Computed values

HfMoB4 (space group Immm, orthorhombic) by r2SCAN meta-GGA → D(E) averaged from about 0.2 eV below to about 0.2 eV above E_F 0.250 states/eV per atom, direction-averaged Drude plasma frequency 6.355 eV, ⟨ρλ⟩ (orientational average) 9.603 10⁻¹⁶ Ω m²
Cd3Zn3S4Se2 (space group P3m1, trigonal) by MACE-MPA-0 (machine-learned potential) → V/N 24.4 A^3/atom
GaPOSe2S (space group P1, triclinic) by r2SCAN+D3(BJ) → calculated bandgap energy 2.58 eV
SrMg2AsBi (space group P3m1) by DFT (PBEsol) → lowest zone-centre optic mode frequency (negative when imaginary) 75.76 cm-1, mean phonon thermal conductivity κ_ph at a temperature of 300 K 3.206 W/m·K, κ_L perpendicular to c at room temperature 3.335 W/m·K, lattice contribution to the c-axis thermal conductivity at room temperature 2.948 W/m·K, orientation-averaged phonon thermal conductivity at room temperature for isotopically pure material 3.224 W/m·K
HfTi3Al2 (space group P-3m1, trigonal) by r2SCAN meta-GGA → E_form -0.35 eV atom⁻¹
Fe2P-type barium iodide by r2SCAN meta-GGA (remark: without LO-TO splitting) → ω_max(Γ) 104 cm-1
Pt2Sn (space group I4/mmm) by DFT (PBEsol) → intrinsic resistivity at 300 K 4.9 micro-ohm cm
Cs2Ag2SiC3 (space group Pmm2, orthorhombic) by r2SCAN+D3(BJ) → E_form 0.51 eV atom⁻¹
cubic indium germanate by DFT (PBEsol) → E_form -1.71 eV atom⁻¹
MgHgZn2S4 (space group R3m) by r2SCAN meta-GGA → harmonic mean of the directional hole effective masses 0.498 mₑ
TaV3Mo4 (space group Pmmm, orthorhombic) by DFT (PBEsol) → intrinsic resistivity at 300 K 6.0 micro-ohm cm
tetragonal barium tungstate, -3% biaxial strain in the (001) plane by r2SCAN meta-GGA → length of lattice vector a 5.475 Å, c lattice constant 13.10 Å, D_calc 6.516 g cm⁻³, mean NN distance 1.935 Å, shortest bond length from Ba to its first coordination sphere 2.713 Å, distance from Ba to its farthest first-shell neighbor 2.762 Å; vs expt.: unstrained BaWO4 (tetragonal, I41/a): a = 5.614, c = 12.715 Å, density = 6.4 g/cm³
Hg2Cd2Se3Te (space group Pm, monoclinic), -1.5% biaxial strain in the (100) plane by r2SCAN meta-GGA → distance from Se to its farthest first-shell neighbor 2.688 Å, lattice strain Δd/d_0 of the (100) planes 1.304 %
Cd4SeTe3 (space group Pm, monoclinic), -1.5% biaxial strain in the (001) plane, other dimensions held by HSE06 hybrid DFT → calculated bandgap energy 1.36 eV
InAl4Sb5 (space group I-4m2, tetragonal) by r2SCAN meta-GGA → calculated bandgap energy 1.36 eV
LuCo4Ga (space group F-43m, cubic) by DFT (PBEsol) → calculated bandgap energy 0.00 eV
Ir4P4Te3S (space group R3, rhombohedral) by DFT (PBEsol) → longitudinal sound velocity v_l (polycrystalline) 5.587 km/s, v_t (polycrystal) 3.226 km/s, elastic-constant Debye temperature T_D 410.9 K
Zr4NiCu (space group Cmmm, orthorhombic), on the lattice of Zr4PdCu by HSE06 hybrid DFT → D(E) averaged from about 0.2 eV below to about 0.2 eV above E_F 0.485 states/eV per atom
CaAgSb (space group F-43m, cubic) by DFT (PBEsol) → K_0 57 GPa
V3PtN (space group Pmmm) by optB86b-vdW → D(E) averaged from about 0.2 eV below to about 0.2 eV above E_F 0.861 states/eV per atom
Sc4Fe3Ru (space group Im-3m, cubic) by DFT (PBEsol) → E_form -0.15 eV atom⁻¹
ZnSiN2 (space group R-3m) by PET-OMat-S+D3(BJ) (machine-learned potential) → lowest zone-centre optic mode frequency (negative when imaginary) 101.8 cm-1, mean phonon thermal conductivity κ_ph at a temperature of 300 K 12.95 W/m·K, κ_L perpendicular to c at room temperature 15.74 W/m·K, lattice contribution to the c-axis thermal conductivity at room temperature 7.375 W/m·K, orientation-averaged phonon thermal conductivity at room temperature for isotopically pure material 13.32 W/m·K
cubic double perovskite strontium aluminum niobate, +0.8% uniaxial strain along [110] by r2SCAN+D3(BJ)-ATM → calculated minimum vertical band gap 3.472 eV
Ag2AlGaSSe3 (space group P1, triclinic) by DFT (PBEsol) → v_t (polycrystal) 1.835 km/s, elastic-constant Debye temperature T_D 215.0 K
KMg4As3 (space group P4/mmm, tetragonal), on the lattice of KMg4Sb3 by HSE06 hybrid DFT → calculated minimum vertical band gap 1.647 eV
CaMg2S3 (space group P-3m1, trigonal) by TASK → electron effective mass m* 0.50 mₑ
BaCu2As2 (space group P4/nmm) by AM05 → D(E) averaged from about 0.2 eV below to about 0.2 eV above E_F 0.380 states/eV per atom
B8P5Sb3 (space group Pm, monoclinic) by ωB97X → calculated bandgap energy 5.53 eV
Na3ScCl6 (space group R-3, rhombohedral) by DFT (PBEsol) → V/N 24.6 A^3/atom
Hf2GaN (space group R3m, rhombohedral), at 10 GPa by r2SCAN meta-GGA → relative change in volume ΔV/V_0 -5.208 %
BaMg2CdGa (space group I4mm) by OFR2 → calculated bandgap energy 0.00 eV
indium monosulfide (space group Fmm2, orthorhombic) by DD-r2SCANH → calculated bandgap energy 2.24 eV; vs expt.: InS (orthorhombic, Pnnm): band gap = 1.9 eV